First-principles data

Li₂AgAlN₂ (space group No. 31), (100)-oriented surface, 4.8 Å thick film by PET-OMat-S (machine-learned potential) (remark: doubtful: the cells may differ in a second way, such as a distortion that only some of them made, so their differences needn't come from the stated change) => surface energy per unit area 0.99 J/m2
Zr₂CN (space group No. 166), (112̄0)-oriented surface, 4.9 Å thick film by DFT (r2SCAN) (remark: doubtful: it includes the strain energy of another functional's geometry) => surface energy per unit area 3.33 J/m2
InAl₂PAs₂ (space group No. 44), (100)-oriented surface, 8.2 Å thick film by PBE+D4 (remark: doubtful: it includes the strain energy of another functional's geometry) => surface energy per unit area 0.87 J/m2
eta2-AlCu, (100)-oriented surface, 5.9 Å thick film by DFT (PBEsol) => surface energy per unit area 1.63 J/m2
Co₂GeSi (space group No. 4), (001)-oriented surface, 17.8 Å thick film by DFT (PBEsol) (remark: doubtful: it includes the strain energy of another functional's geometry) => surface energy per unit area 2.20 J/m2
wurtzite ZnO, (101̄0)-oriented surface, 11.2 Å thick film by Tersoff (force field) => surface energy per unit area 0.59 J/m2
MoNbAs₂ (space group No. 164), (101̄0)-oriented surface, 8.6 Å thick film by PET-MAD-S 1.6 (machine-learned potential) => surface energy per unit area 1.45 J/m2
Pt2Ga3 (space group P-3m1), (0001) surface, 20.9 Å film by DFT (PBE) (remark: doubtful: it includes the strain energy of another functional's geometry) => surface energy per unit area 0.93 J/m2
RhPt (space group No. 166), (112̄0)-oriented surface, 8.2 Å thick film by CHGNet 0.3.0 (machine-learned potential) => surface energy per unit area 1.53 J/m2
CuBiOTe (space group P4/nmm), (100) surface, 8.1 Å film by DFT-LDA (remark: doubtful: it includes the strain energy of another functional's geometry) => surface energy per unit area 0.48 J/m2
Co₂NiSi₆ (space group No. 164), (112̄0)-oriented surface, 3.8 Å thick film by DFT (PBE) => surface energy per unit area 1.50 J/m2
FeB-type TiSi (space group Pnma), (100) surface, 12.9 Å film by DFT (PBEsol) => surface energy per unit area 2.61 J/m2
BaHfTe₃ (space group No. 62), (100)-oriented surface, 8.0 Å thick film by DFT (PBE) (remark: doubtful: it includes the strain energy of another functional's geometry) => surface energy per unit area 0.34 J/m2
MgHf2O5 (space group Cmcm), (001) surface, 15.5 Å film by rSCAN (remark: doubtful: it includes the strain energy of another functional's geometry) => surface energy per unit area 1.94 J/m2
beta-CuCl, (112̄0)-oriented surface, 7.5 Å thick film by PBE+D3(BJ) (remark: doubtful: it includes the strain energy of another functional's geometry) => surface energy per unit area 0.22 J/m2
BN (space group F-43m), (110) surface, 11.5 Å film by DFT-LDA => surface energy per unit area 3.48 J/m2
YSc₂N₃ (space group No. 63), (001)-oriented surface, 11.7 Å thick film by r2SCAN+D3(BJ)-ATM => surface energy per unit area 1.32 J/m2
YRh₂Si₂ (space group No. 139), (100)-oriented surface, 6.0 Å thick film by DFT (r2SCAN) => surface energy per unit area 2.08 J/m2
TaNbO₅ (space group No. 31), (100)-oriented surface, 7.7 Å thick film by SevenNet-l3i5 (machine-learned potential) => surface energy per unit area 0.63 J/m2
In₄AlP₃As₂ (space group No. 8), (010)-oriented surface, 8.3 Å thick film by MACE-MPA-0 (machine-learned potential) => surface energy per unit area 0.54 J/m2
w-InN, (101̄0)-oriented surface, 12.3 Å thick film by SevenNet-l3i5+D3(BJ) (machine-learned potential) => surface energy per unit area 1.45 J/m2
karrooite (MgTi₂O₅) (space group No. 63), (001)-oriented surface, 5.0 Å thick film by rigid-ion Morse (force field) => surface energy per unit area 1.44 J/m2
RhCoAs (space group No. 62), (010)-oriented surface, 3.8 Å thick film by SevenNet-0 (machine-learned potential) => surface energy per unit area 1.52 J/m2
LiCoAs (space group P4/nmm), (001) surface, 18.2 Å film by DFT-LDA (remark: doubtful: it includes the strain energy of another functional's geometry) => surface energy per unit area 0.48 J/m2